First-principles data

Task: estimate the TASK result for an As vacancy with added F near the interface of Al2O3 on cation-terminated In0.5Ga0.5As(001) (4.9 Å into the In0.5Ga0.5As from interface 1, the upper cation-terminated (001) face of In0.5Ga0.5As against Al2O3) (remark: one site in one model; shallow levels aren't counted; includes a wider rearrangement of the stack).
Answer: stable charge with the Fermi level at the VBM of In0.5Ga0.5As 2 e and stable charge with the Fermi level at the CBM of In0.5Ga0.5As 0.00 e